DFT results

3C-SiC:P (F-43m, [P] = 1.5×10²¹ cm⁻³, 3.12% of Si sites), non-SOC calculation, ordered array of neutral impurities, host at its undoped r2SCAN lattice constants by LAK on r2SCAN geometries (remark: not checked against measurements) → rigid-band Fermi level above the CBM of the pristine host at the same electron density 0.627 eV, electronic density of states at EF from the undoped band structure, rigidly filled with the same number of conduction electrons 4e+21 per eV per cm³
InGaZnO₄ (R3m) containing 1.4×10²¹ cm⁻³ of Nb_In defects (11.1% of In sites), layered Ga/Zn ordering, periodically repeated neutral impurities of Cs symmetry, r2SCAN lattice of the pure host crystal, spin-orbit coupling not included by LAK on r2SCAN geometries (remark: not checked against measurements; another form is close in energy, and other methods may prefer it) → rigid-band Fermi level above the CBM of the pristine host at the same electron density 1.309 eV, electronic density of states at EF from the undoped band structure, rigidly filled with the same number of conduction electrons 2.1e+21 per eV per cm³
GaN (space group P6_3mc) doped with 6.1×10²⁰ cm⁻³ of S replacing 1.39% of the N atoms, non-SOC calculation, ordered array of neutral impurities, host at its undoped r2SCAN lattice constants by r2SCAN meta-GGA (remark: not checked against measurements) → EF relative to the CB edge (undoped host, equal number of excess electrons, jellium countercharge) 0.970 eV
SnO₂ (space group P42/mnm) with 1.56% of the O atoms replaced by F (8.6×10²⁰ cm⁻³), non-SOC calculation, ordered array of neutral impurities, host at its undoped r2SCAN lattice constants by LAK on r2SCAN geometries (remark: not checked against measurements) → EF relative to the CB edge (undoped host, equal number of excess electrons, jellium countercharge) 1.076 eV